First-principles data

Within EAM (force field), Ta3Mo4 (I4/mmm) (remark: without LO-TO splitting) is found to have a top zone-centre optical mode of 225 cm^-1.
YAgAl (P-62m) was studied in DFT (LDA), where its density of electronic states g(E) within roughly 0.4 eV on either side of the Fermi level equals 0.610 states/eV per atom.
O replacing P (next to 4 In) in Ga5 In2 P3 Sb4 (Cm) (1 in 9) was studied in SevenNet-0 (machine-learned potential), where its energy of substitution equals -1.23 eV.
Within BEEF-vdW, neutral antisite Bi on the Sb sublattice in Bi1 Sb1 Sc2 (R-3m) (28-atom cell, from the pure elements) (remark: doubtful: it includes the strain energy of another functional's geometry) is found to have a defect formation enthalpy ΔHf of 0.62 eV.
Within DFT-HSE06, neutral antisite vanadium on the Al sublattice in Al1 Cu1 V1 (I4mm) (27-atom cell, from the pure elements) (remark: doubtful: it includes the strain energy of another functional's geometry) is found to have a defect formation enthalpy ΔHf of 0.89 eV.
Within DFT-PBEsol, the (11-20) surface of Ti4AuAsN2 (P-6m2) (7.7 Å film) is found to have a density of electronic states g(E) within roughly 0.2 eV on either side of the Fermi level of 0.554 states/eV per atom.
Within LDA (VWN), Nb3Ge (niobium-germanium) (Cmcm) is found to have a computed VBM–CBM gap of 0.00 eV. Experiment gives Nb3Ge (phase not stated) a band gap of 0 eV (a metal, no gap).
The (10-11) surface of SrMn2F6 (P-31m) (7.0 Å film) was studied in DFT-r2SCAN, where its CBM depth below vacuum equals 2.02 eV.